At the LAK on r2SCAN geometries level, a Zn atom (bonded to 4 O at 1.97 to 2.03 Å) in InGaZnO4 in a low-density amorphous state at 4.75 g/cm³ (defect-free, melt-quenched sample 4) (remark: such values missed their lab check; a learned potential made the glass; the sign means little, as η is near 1) shows a C_Q (e²qQ/h) of ⁶⁷Zn of 19.0 MHz.